compound & system & functional & remark & quadrupole coupling C_Q of ¹⁷O [MHz] \\
\hline
glassy InGaZnO$_{4}$ & O atom (bonded to 3 Ga; 2.72 Å from the defect) at an O vacancy (charge 0; the missing O was bonded to 1 In, 1 Ga and 1 Zn; nearest metals Zn at 1.6 Å, Ga at 1.9 Å, In at 1.9 Å, Ga at 2.6 Å and Ga at 3.0 Å) & LAK on r2SCAN geometries & such values missed their lab check; a learned potential made the glass & 5.85 \\